Computed values

## orthorhombic GeO6Zr2 (C222), same cell size and shape as GeTi2O6
DFT (PBE) results
remark: doubtful
hole mass (harmonic mean over directions): 3.529 m_e

## In3Al2GaSe4Te2, sheet, +0.75% uniaxial strain along a shortest lattice vector
PBE+D4 results
hole mass (harmonic mean over directions): 0.282 m_e

## cubic perovskite CaHfO3 (Pm-3m), at 2 GPa
rVV10 results
remark: doubtful
hole mass (harmonic mean over directions): 1.270 m_e

## orthorhombic GeHfO4 (Cmmm)
DFT (PBEsol) results
hole mass (harmonic mean over directions): 1.650 m_e
shear modulus (Hill average): 115.8 GPa
Young's modulus (Hill average): 297.1 GPa
Poisson's ratio (Hill average): 0.283
longitudinal speed of sound in a polycrystal: 6.922 km/s